## Cd3Be2Te5 (Imm2, #44)
DFT (r2SCAN) results
heat of formation: -0.48 eV atom⁻¹

## ordered Mg0.75Zn0.25Se0.75Te0.25 (Pm, #6)
DFT (r2SCAN) results
heat of formation: -1.22 eV atom⁻¹